## wurtzite Al0.75Sc0.25N with Zn on 12.5% of the cation sites and compensating vacancies on 4.17% of the N sites, stress-free, one quasi-random Al30Sc12Zn6N46 cell, uniform polarization reversal through the layered hexagonal structure
PBEsol results
remark: not checked against measurements
ferroelectric switching energy barrier: 55.7 meV per formula unit
energy of the switched state relative to the initial state, with the dopant sites unchanged: 2.7 meV per formula unit

## wurtzite AlN doped with 8.33% B on the cation sites, (0001)-oriented film at +3% biaxial strain, single Al₄₄B₄N₄₈ special quasirandom structure, lowest unconstrained polarization-switching path found for 48 formula units
r2SCAN+rVV10 results
remark: not checked against measurements
ferroelectric switching energy barrier: 75.4 meV per formula unit

## polar orthorhombic (Pca21) Hf₀.₅Zr₀.₅O₂ with Sc on 6.25% of the cation sites and compensating vacancies on 1.56% of the O sites, (001)-oriented film at +3% biaxial strain, single Hf₁₅Zr₁₅Sc₂O₆₃ special quasirandom structure, lowest unconstrained polarization-switching path found for 32 formula units
r2SCAN+rVV10 results
remark: not checked against measurements; the path passes a structure below both polar states; its saddle is one of uniform reversal
ferroelectric switching energy barrier: 5.3 meV per formula unit

## polar orthorhombic (Pca21) ZrO2 with Ce on 6.25% of the cation sites, (001) film at -1% biaxial strain, one quasi-random Zr30Ce2O64 cell, lowest unconstrained path found for polarization reversal in 32 formula units
r²SCAN results
remark: not checked against measurements
ferroelectric switching energy barrier: 31.5 meV per formula unit

## HfO₂ (polar orthorhombic, No. 29) doped with Al and Ta on 12.5% and 12.5% of the cation sites respectively, no applied stress, one quasirandom Hf₂₄Al₄Ta₄O₆₄ supercell, single-domain homogeneous reversal, Pbcm-mediated, O crossing from one side of the cation planes to the other
LDA results
remark: not checked against measurements
ferroelectric switching energy barrier: 141.9 meV per formula unit
energy of the switched state relative to the initial state, with the dopant sites unchanged: 2.3 meV per formula unit
Psp (half the switching charge along c): 77.4 μC/cm²

## polar orthorhombic (Pca21) Hf₀.₅Zr₀.₅O₂ with Mg on 3.12% of the cation sites and compensating vacancies on 1.56% of the O sites, (111) film, 0% biaxial strain, Zr₁₆Hf₁₅MgO₆₃ SQS cell, homogeneous polarization switching via Pbcm with O crossing the cation planes
r²SCAN results
remark: not checked against measurements
ferroelectric switching energy barrier: 156.7 meV per formula unit
energy of the switched state relative to the initial state, with the dopant sites unchanged: 0.7 meV per formula unit
Psp (half the switching charge along c): 67.6 μC/cm²

## polar orthorhombic (Pca21) ZrO₂ with Mn on 6.25% of the cation sites and compensating vacancies on 3.12% of the O sites, stress-free, one Zr₃₀Mn₂O₆₂ SQS, most favourable unconstrained ferroelectric reversal path identified in a cell of 32 f.u.
HSE06 on r2SCAN+rVV10 geometries results
remark: not checked against measurements; its saddle is one of uniform reversal
ferroelectric switching energy barrier: 23.5 meV per formula unit

## polar orthorhombic (Pca21) ZrO2 with Al on 6.25% of the cation sites and compensating vacancies on 1.56% of the O sites, (001) film at 0% biaxial strain, one quasi-random Zr30Al2O63 cell, lowest unconstrained path found for polarization reversal in 32 formula units
PBEsol results
remark: not checked against measurements
ferroelectric switching energy barrier: 20.8 meV per formula unit

## Hf₀.₅Zr₀.₅O₂ (polar orthorhombic, No. 29) doped with Sc and Ta on 6.25% and 6.25% of the cation sites respectively, stress-free, single Hf₁₄Zr₁₄Sc₂Ta₂O₆₄ special quasirandom structure, collective polarization reversal through the nonpolar tetragonal intermediate
HSE06 on r2SCAN+rVV10 geometries results
remark: not checked against measurements
ferroelectric switching energy barrier: 60.5 meV per formula unit

## polar orthorhombic (Pca21) Hf0.5Zr0.5O2 with Ge on 6.25% of the cation sites, (001) film at +2% biaxial strain, one quasi-random Hf15Zr15Ge2O64 cell, lowest unconstrained path found for polarization reversal in 32 formula units
r2SCAN+rVV10 results
remark: not checked against measurements; the path passes a structure below both polar states; its saddle is one of uniform reversal
ferroelectric switching energy barrier: 0.8 meV per formula unit

## ZrO₂:Ti (Pca2₁, Ti on 6.25% of cation sites), (001) film, -2% biaxial strain, Zr₃₀Ti₂O₆₄ SQS cell, homogeneous polarization switching via Pbcm with O crossing the cation planes
PBEsol results
remark: not checked against measurements
ferroelectric switching energy barrier: 103.8 meV per formula unit
energy of the switched state relative to the initial state, with the dopant sites unchanged: 0.2 meV per formula unit
Psp (half the switching charge along c): 64.5 μC/cm²

## wurtzite Al₀.₆₇Sc₀.₃₃N doped with 16.7% La on the cation sites, (0001)-oriented film at -3% biaxial strain, single Al₂₄Sc₁₆La₈N₄₈ special quasirandom structure, lowest unconstrained polarization-switching path found for 48 formula units
r2SCAN+rVV10 results
remark: not checked against measurements
ferroelectric switching energy barrier: 40.3 meV per formula unit

## polar orthorhombic (Pca21) ZrO₂ with Lu on 6.25% of the cation sites and compensating vacancies on 1.56% of the O sites, stress-free, single Zr₃₀Lu₂O₆₃ special quasirandom structure, collective polarization reversal through the nonpolar tetragonal intermediate
PBEsol results
remark: not checked against measurements
ferroelectric switching energy barrier: 29.9 meV per formula unit
energy of the switched state relative to the initial state, with the dopant sites unchanged: 8.2 meV per formula unit
Psp (half the switching charge along c): 49.6 μC/cm²

## polar orthorhombic (Pca21) ZrO2 with Sr on 3.12% of the cation sites and compensating vacancies on 1.56% of the O sites, (111) film at -3% biaxial strain, one quasi-random Zr31SrO63 cell, lowest unconstrained path found for polarization reversal in 32 formula units
LDA results
remark: not checked against measurements; the path passes a structure below both polar states
ferroelectric switching energy barrier: 19.1 meV per formula unit

## polar orthorhombic ZrO₂ whose cation sites are 3.12% Gd and 3.12% Ga, with 1.56% of the O sites vacant to compensate, zero stress, single Zr₃₀GdGaO₆₃ SQS cell, homogeneous polarization switching with polar and spacer layers interchanged
r2SCAN+rVV10 results
remark: not checked against measurements
ferroelectric switching energy barrier: 28.2 meV per formula unit
energy of the switched state relative to the initial state, with the dopant sites unchanged: 12.3 meV per formula unit
Psp (half the switching charge along c): 47.2 μC/cm²

## wurtzite Ga₀.₇₅Sc₀.₂₅N doped with 8.33% Gd on the cation sites, stress-free, one Ga₃₂Sc₁₂Gd₄N₄₈ SQS, most favourable unconstrained ferroelectric reversal path identified in a cell of 48 f.u.
LDA results
remark: not checked against measurements
ferroelectric switching energy barrier: 77.8 meV per formula unit

## polar orthorhombic (Pca21) ZrO2 with La on 3.12% of the cation sites and Nb on 3.12% of the cation sites, stress-free, one quasi-random Zr30LaNbO64 cell, uniform polarization reversal with oxygen crossing the cation planes, through Pbcm
HSE06 on r2SCAN+rVV10 geometries results
remark: not checked against measurements
ferroelectric switching energy barrier: 157.4 meV per formula unit

## wurtzite GaN with Y on 8.33% of the cation sites, stress-free, one quasi-random Ga44Y4N48 cell, uniform polarization reversal through the layered hexagonal structure
HSE06 on r2SCAN+rVV10 geometries results
remark: not checked against measurements
ferroelectric switching energy barrier: 417.6 meV per formula unit

## polar orthorhombic (Pca21) ZrO2 with Y on 6.25% of the cation sites, Sc on 6.25% of the cation sites and compensating vacancies on 3.12% of the O sites, stress-free, one quasi-random Zr28Y2Sc2O62 cell, lowest unconstrained path found for polarization reversal in 32 formula units
r²SCAN results
remark: not checked against measurements; a more distorted form of the stress-free polar phase is lower
ferroelectric switching energy barrier: 18.7 meV per formula unit

## wurtzite AlN doped with 16.7% Gd on the cation sites, ε = -3% (biaxial), (0001) film, Al₄₀Gd₈N₄₈ SQS supercell, collective wurtzite-to-wurtzite inversion via the layered-hexagonal geometry
PBEsol results
remark: not checked against measurements
ferroelectric switching energy barrier: 549.0 meV per formula unit
energy of the switched state relative to the initial state, with the dopant sites unchanged: 8.5 meV per formula unit

## wurtzite GaN doped with 33.3% Y on the cation sites, ε = 0% (biaxial), (0001) film, Ga₃₂Y₁₆N₄₈ SQS supercell, collective wurtzite-to-wurtzite inversion via the layered-hexagonal geometry
r²SCAN results
remark: not checked against measurements
ferroelectric switching energy barrier: 322.8 meV per formula unit
energy of the switched state relative to the initial state, with the dopant sites unchanged: 0.5 meV per formula unit

## polar orthorhombic ZrO₂ whose cation sites are 6.25% Al and 3.12% Ce, with 1.56% of the O sites vacant to compensate, stress-free, single Zr₂₉Al₂CeO₆₃ special quasirandom structure, collective polarization reversal through the nonpolar tetragonal intermediate
HSE06 on r2SCAN+rVV10 geometries results
remark: not checked against measurements
ferroelectric switching energy barrier: 16.6 meV per formula unit

## wurtzite Al₀.₆₇Sc₀.₃₃N with silicon substituted on 12.5% of cation sites and a compensating cation-vacancy concentration of 4.17% of cation sites, stress-free, one Al₂₄Sc₁₆Si₆N₄₈ SQS, most favourable unconstrained ferroelectric reversal path identified in a cell of 48 f.u.
LDA results
remark: not checked against measurements
ferroelectric switching energy barrier: 34.6 meV per formula unit

## polar orthorhombic (Pca21) Hf0.5Zr0.5O2 with Ga on 6.25% of the cation sites and compensating vacancies on 1.56% of the O sites, (001) film at +1% biaxial strain, one quasi-random Hf15Zr15Ga2O63 cell, uniform polarization reversal through the tetragonal structure
LDA results
remark: not checked against measurements; the tetragonal structure is distorted
ferroelectric switching energy barrier: 43.7 meV per formula unit
energy of the switched state relative to the initial state, with the dopant sites unchanged: 33.9 meV per formula unit
Psp (half the switching charge along c): 45.2 μC/cm²

## wurtzite AlN doped with 50% Y on the cation sites, unstressed, one Al₂₄Y₂₄N₄₈ SQS, uniform polarity inversion across the flat-layer hexagonal state
r²SCAN results
remark: not checked against measurements
ferroelectric switching energy barrier: 150.8 meV per formula unit
energy of the switched state relative to the initial state, with the dopant sites unchanged: 15.3 meV per formula unit

## polar orthorhombic (Pca21) Hf₀.₅Zr₀.₅O₂ with Ca on 3.12% of the cation sites and compensating vacancies on 1.56% of the O sites, (001) film, +2% biaxial strain, Zr₁₆Hf₁₅CaO₆₃ SQS cell, homogeneous polarization switching via Pbcm with O crossing the cation planes
LDA results
remark: not checked against measurements
ferroelectric switching energy barrier: 143.9 meV per formula unit
energy of the switched state relative to the initial state, with the dopant sites unchanged: 0.4 meV per formula unit
Psp (half the switching charge along c): 66.7 μC/cm²

## polar orthorhombic (Pca21) HfO₂ with Ba on 3.12% of the cation sites and compensating vacancies on 1.56% of the O sites, (001)-oriented film at -1% biaxial strain, single Hf₃₁BaO₆₃ special quasirandom structure, lowest unconstrained polarization-switching path found for 32 formula units
r²SCAN results
remark: not checked against measurements; the path passes a structure below both polar states
ferroelectric switching energy barrier: 34.3 meV per formula unit

## wurtzite ZnO doped with 50% Mg on the cation sites, ε = -2% (biaxial), (0001) film, Zn₂₄Mg₂₄O₄₈ SQS supercell, collective wurtzite-to-wurtzite inversion via the layered-hexagonal geometry
HSE06 on r2SCAN+rVV10 geometries results
remark: not checked against measurements
ferroelectric switching energy barrier: 334.0 meV per formula unit

## wurtzite Ga₀.₇₅Sc₀.₂₅N doped with 12.5% La on the cation sites, stress-free, one Ga₃₀Sc₁₂La₆N₄₈ SQS, most favourable unconstrained ferroelectric reversal path identified in a cell of 48 f.u.
r2SCAN+rVV10 results
remark: not checked against measurements
ferroelectric switching energy barrier: 53.0 meV per formula unit

## wurtzite GaN doped with 8.33% B on the cation sites, unstressed, one Ga₄₄B₄N₄₈ SQS, uniform polarity inversion across the flat-layer hexagonal state
HSE06 on r2SCAN+rVV10 geometries results
remark: not checked against measurements
ferroelectric switching energy barrier: 432.1 meV per formula unit

## HfO₂:Ce (Pca2₁, Ce on 6.25% of cation sites), (111) film, -1% biaxial strain, Hf₃₀Ce₂O₆₄ SQS cell, homogeneous polarization switching via Pbcm with O crossing the cation planes
LDA results
remark: not checked against measurements
ferroelectric switching energy barrier: 153.5 meV per formula unit
energy of the switched state relative to the initial state, with the dopant sites unchanged: 3.0 meV per formula unit
Psp (half the switching charge along c): 68.2 μC/cm²

## calcium- and zirconium-codoped wurtzite AlN, with 8.33% and 8.33% of cation sites occupied, respectively, unstressed, one Al₄₀Ca₄Zr₄N₄₈ SQS, uniform polarity inversion across the flat-layer hexagonal state
r²SCAN results
remark: not checked against measurements
ferroelectric switching energy barrier: 204.8 meV per formula unit
energy of the switched state relative to the initial state, with the dopant sites unchanged: 14.9 meV per formula unit
Psp (half the switching charge along c): 121.7 μC/cm²